We ran HSE06 (relaxed in HSE06) on the Cl_O defect in a-In-Ga-O (In/Ga = 1/1) (at an O site originally bonded to Ga at 1.83 Å, In at 2.09 Å, In at 2.10 Å) (remark: a learned potential made the glass; not checked against measurements; one site in one model; includes a lasting rearrangement of the glass) and found that its O-vacancy filling reaction energy vs. ½Cl₂ (q_empty = +2, q_filled = +1, E_F at CBM, favorable below zero) is -1.89 eV.